Calculated properties

zincblende zinc telluride, scandium-on-zinc substitution, 1 in 16
functional: GGA-PBEsol
substitution energy: -0.12 eV

Ga$_2$TeSe, 2D slab
functional: HSE
ionisation energy: 5.95 eV

orthorhombic magnesium rhodium boride (Mg$_2$Rh$_5$B$_4$) in Fmmm, orthorhombic
functional: r²SCAN+SOC
D(E) averaged from about 0.4 eV below to about 0.4 eV above E$_F$: 0.291 states/eV per atom

orthorhombic intermetallic CaAu$_2$Zn$_5$ in Immm, orthorhombic
functional: SevenNet-l3i5 (machine-learned potential)
bulk modulus B: 70 GPa

Y4Ag in I4/mmm, (101) surface, 3.5 Å film
functional: SOGGA
remark: doubtful: it includes the strain energy of another functional's geometry
E$_{surf}$: 1.22 J m⁻²

monoclinic intermetallic Ca$_3$YNi$_8$ in Cm, monoclinic, neutral antisite calcium on the nickel sublattice (site 2 of 4), 36-atom cell, from the pure elements
functional: HSE
remark: doubtful: it includes the strain energy of another functional's geometry
defect formation energy: 2.30 eV

rhombohedral Sr$_2$CuO$_2$Br in R$\bar{3}$m, rhombohedral, (11$\bar{2}$0)-oriented surface, 4.0 Å film
functional: HSE
⟨d$_{NN}$⟩: 2.174 Å
separation of the film's two opposite outermost atomic planes: 2.403 Å
shortest nearest-neighbor distance: 1.793 Å

trigonal RhPCl$_2$ in P3m1, trigonal, 2D slab, 2 layers
functional: PET-OMat-S+D3(BJ) (machine-learned potential)
cleavage energy E$_{cl}$: 0.22 J m⁻²

monoclinic tungsten tantalum arsenide (WTaAs$_3$) in C2/m, monoclinic
functional: GGA-PBEsol
average volume per atom: 17.7 Å^3/atom

hexagonal intermetallic SrAuBi in P6$_3$/mmc, hexagonal, selenium-on-bismuth substitution, 1 in 8
functional: r²SCAN
unit cell dimension a: 4.849 Å
lattice parameter c: 8.680 Å
mean distance between the dopant and its 3 nearest neighbours: 2.785 Å
relative change in volume per atom: -1.882 %

Pb4SnS3Se2 in Imm2, (010) surface, 11.9 Å film
functional: r²SCAN
ionisation energy: 4.45 eV

Ta2AgCuAl2 in Pm
functional: GGA-PBEsol
remark: doubtful: the average over energy may be far from the value at the Fermi level itself, and can even change the other way
D(E) averaged from about 0.4 eV below to about 0.4 eV above E$_F$: 0.656 states/eV per atom

orthorhombic lanthanum lutetium aluminum oxide (LaLu$_2$AlO$_6$) in Pmn2$_1$, orthorhombic
functional: HSE
average volume per atom: 13.3 Å^3/atom

cubic Mn$_2$FeGa, (110)-oriented surface, 4.0 Å film
functional: HISS
remark: doubtful: it includes the strain energy of another functional's geometry
E$_{surf}$: 0.51 J m⁻²

Fe3GaSn2 in P6/mmm, neutral Sn vacancy, 36-atom cell
functional: PBEsol+DMFT
largest long-lived d-shell local moment in the paramagnetic state: 1.824 μ_B
max. instantaneous d moment: 2.358 μ_B

cubic intermetallic Sc$_4$Sn$_3$ in I$\bar{4}$3d, cubic, neutral vacancy on the tin sublattice, 28-atom cell, Sn-rich
functional: r²SCAN
defect formation energy: 3.30 eV

WMoCr in P4/nmm
functional: HSE12s+SOC
calculated E$_g$: 0.00 eV

rhombohedral intermetallic LaPt$_4$Zn$_2$Al in R$\bar{3}$m, rhombohedral
functional: optPBE-vdW
D(E) averaged from about 0.4 eV below to about 0.4 eV above E$_F$: 0.432 states/eV per atom

trigonal SnGe$_8$Si$_3$ in P3m1, trigonal, phosphorus-on-germanium substitution (site 1 of 8), 1 in 32
functional: HSE
calculated E$_{gap}$ (HOMO-LUMO): 0.000 eV

orthorhombic intermetallic Fe$_3$Pt$_4$Ni in Pmma, orthorhombic, manganese-on-iron substitution (site 2 of 3), 1 in 12
functional: r²SCAN+rVV10
remark: doubtful: the cells may differ in a second way, such as a distortion that only some of them made, so their differences needn't come from the stated change
D(E) averaged from about 0.4 eV below to about 0.4 eV above E$_F$: 0.613 states/eV per atom

monoclinic intermetallic Au$_3$Ag$_7$ in C2/m, monoclinic
functional: MACE-MPA-0 (machine-learned potential)
average volume per atom: 18.0 Å^3/atom

trigonal In$_7$GaTe$_3$Se$_5$ in P3m1, trigonal, neutral vacancy on the indium sublattice (site 2 of 7), 48-atom cell, from the pure elements
functional: r²SCAN+rVV10
remark: doubtful: it includes the strain energy of another functional's geometry
defect formation energy: 2.12 eV

rhombohedral indium selenide (In$_3$Se$_2$) in R$\bar{3}$m, rhombohedral, neutral antisite selenium on the indium sublattice (next to 3 In and 3 Se), 35-atom cell
functional: r²SCAN
average outward displacement of the defect's nearest neighbors: 0.140 Å
maximum displacement of a host atom from its unrelaxed position: 0.347 Å

cubic NH$_4$At in P$\bar{4}$3m, cubic
functional: PET-MAD-S 1.6 (machine-learned potential)
average volume per atom: 14.7 Å^3/atom